Within PBEsol, the O site occupied by Cl in a stack of amorphous Al2O3 between two Mo(110) contacts with an extra 6.2 O per nm² (1.5 Å from the outermost atomic plane of the electrode at interface 1, coordinated by 1 Al and 3 Mo, 8.9×10¹³ cm⁻²) (remark: one site in one model; includes a wider rearrangement of the stack; not checked against measurements) is found to have a ΔEf at the gate-electrode Fermi level, Cl2 and O2 molecules as references of 2.91 eV.
interstitial boron in a monoclinic ZrO2(010) stack between TiN(001) electrodes, enriched by 5.5 O per nm² (d = 1.2 Å from the electrode's outermost plane, interface 1, 9.2×10¹³ cm^-2) was studied in LAK (remark: one site in one model; includes a wider rearrangement of the stack; not checked against measurements), where its formation energy at the electrode's Fermi level (against α-rhombohedral B) equals -0.72 eV.
the Si_Hf substitution in the TiN(001)/amorphous HfO2/TiN(001) sandwich containing 5.2 extra O per nm² (3.1 Å from the electrode's outer plane at interface 1, in the amorphous HfO2, at a site bonded to 1 N + 7 O, 8.6×10¹³ per cm²) was studied in HSE06 (remark: one site in one model; the defect moves or rebonds away from this site; a hybrid's energy for a metal is a doubtful reference; not checked against measurements), where its formation energy at the electrode Fermi level, referenced to Si and hcp Hf equals 3.11 eV.
Within PBEsol, interstitial O in a stack of amorphous SiO2 between Ru(0001) electrodes with 1.1 more O per nm² (d = 1.2 Å from the electrode's outermost plane, interface 1, 10.5×10¹³ cm^-2) (remark: one site in one model; not checked against measurements) is found to have a defect formation energy, EF set by the metal electrode, μ from the total energy of the O2 molecule of -3.27 eV.
Within LAK, interstitial F in a stack of amorphous HfO2 and amorphous SiO2 between TiN(001) electrodes with 1.7 more O per nm² (1.8 Å from the electrode's outer plane at interface 1 (with the amorphous HfO2), 8.6×10¹³ per cm²) (remark: one site in one model; includes a wider rearrangement of the stack; not checked against measurements) is found to have a defect formation energy, EF set by the metal electrode, μ from the total energy of the F2 molecule of -3.64 eV.
Within HSE06, Cl on O's site in a stack of orthorhombic Hf0.5Zr0.5O2 between W(001) electrodes with 6.0 more O per nm² (1.5 Å from the electrode's outer plane at interface 1, at a site bonded to 1 W + 2 Zr, 7.5×10¹³ per cm²) (remark: one site in one model; the defect moves or rebonds away from this site; not checked against measurements) is found to have a ΔEf at the gate-electrode Fermi level, Cl2 and O2 molecules as references of 3.27 eV.
Within r2SCAN, interstitial H in a stack of orthorhombic Hf0.5Zr0.5O2 between TiN(111) electrodes with 5.6 more O per nm² (5.6 Å from the electrode's outer plane at interface 1, in the orthorhombic Hf0.5Zr0.5O2, 6.3×10¹³ per cm²) (remark: one site in one model; only one void was searched; not checked against measurements) is found to have a defect formation energy, EF set by the metal electrode, μ from the total energy of the H2 molecule of -0.06 eV.
Within r2SCAN, substitutional Ta on the Hf site in the TaC(001)/m-HfO2(001)/TaC(001) metal–insulator–metal stack (3.3 Å from the electrode's outer plane at interface 1, in the monoclinic HfO2, at a site bonded to 1 C + 5 O, 7.5×10¹³ per cm²) (remark: one site in one model; the defect moves or rebonds away from this site; includes another atom's leaving its site; includes a wider rearrangement of the stack; not checked against measurements) is found to have a formation energy at the electrode's Fermi level (against bcc Ta and hcp Hf) of 1.56 eV.
O_N in the TiN(001)/a-Ta2O5/TiN(001) stack (located in the electrode at a distance of 4.2 Å from interface #1, CN = 6 (Ti), areal concentration 8.6×10¹³ cm⁻²) was studied in PBEsol (remark: one site in one model; not checked against measurements), where its ΔEf at the gate-electrode Fermi level, O2 and N2 molecules as references equals -1.66 eV.
Within HSE06, substitutional La on the Hf site in the Ti3AlC(001)/m-HfO2(001)/Ti3AlC(001) metal–insulator–metal stack (2.8 Å from the electrode's outer plane at interface 1, at a site bonded to 6 O, 7.5×10¹³ per cm²) (remark: one site in one model; run without spin; a hybrid's energy for a metal is a doubtful reference; not checked against measurements) is found to have a defect formation energy (DFE) at the electrode's EF, w.r.t. La(dhcp) and Hf(hcp) of -0.76 eV.
the Ta_Al substitution in the TaN(001)/amorphous Al2O3/TaN(001) sandwich containing 4.8 extra O per nm² (2.4 Å from the electrode's outer plane at interface 1, at a site bonded to 4 O, 8.0×10¹³ per cm²) was studied in r2SCAN (remark: one site in one model; includes a wider rearrangement of the stack; not checked against measurements), where its formation energy at the electrode's Fermi level (against bcc Ta and fcc Al) equals 1.07 eV.
H on the O site of an amorphous Al2O3 film stacked between Ru(0001) electrodes (1.1 Å from the outermost atomic plane of the electrode at interface 1, coordinated by 2 Al and 1 Ru, 10.5×10¹³ cm⁻²) was studied in PBEsol (remark: one site in one model; the defect moves or rebonds away from this site; not checked against measurements), where its ΔEf at the gate-electrode Fermi level, H2 and O2 molecules as references equals 2.96 eV.
the Al_Si substitution in the Mo(110)/amorphous SiO2/Mo(110) sandwich containing 1.8 extra O per nm² (4-fold O-coordinated site in a-SiO2, 9.2 Å from the electrode's outermost plane at interface 1, 8.9×10¹³ cm⁻²) was studied in HSE06 (remark: one site in one model; includes a wider rearrangement of the stack; a lone defect's would differ; a hybrid's energy for a metal is a doubtful reference; not checked against measurements), where its formation energy at the electrode's Fermi level (against fcc Al and Si) equals 0.40 eV.
an O vacancy in an Mo(110)–m-HfO2(010)–Mo(110) sandwich containing 5.6 surplus O atoms per nm² (within the monoclinic HfO2 layer, d = 4.7 Å from the electrode's outermost plane, interface 2, 3 Hf neighbours, 9.4×10¹³ cm^-2) was studied in LAK (remark: one site in one model; not checked against measurements), where its defect formation energy, EF set by the metal electrode, μ from the total energy of the O2 molecule equals 6.63 eV, its reaction energy for O scavenging from this site by the electrode, interstitial incorporation in its interior (negative = exothermic) equals 5.96 eV and its relocation energy of oxygen from this site to the nearest interface (negative if favorable) equals 2.83 eV.
Within HSE06, interstitial O in a stack of amorphous HfO2 between TaN(001) electrodes (1.9 Å from the electrode's outer plane at interface 2, 8.0×10¹³ per cm²) (remark: one site in one model; includes a wider rearrangement of the stack; not checked against measurements) is found to have a defect formation energy, EF set by the metal electrode, μ from the total energy of the O2 molecule of -4.14 eV.
the Cl_O substitution in the TaN(001)/amorphous SiO2/TaN(001) sandwich containing 4.0 extra O per nm² (2.5 Å from the outermost atomic plane of the electrode at interface 1, coordinated by 1 Si and 1 Ta, 8.0×10¹³ cm⁻²) was studied in PBEsol (remark: one site in one model; not checked against measurements), where its ΔEf at the gate-electrode Fermi level, Cl2 and O2 molecules as references equals 2.58 eV.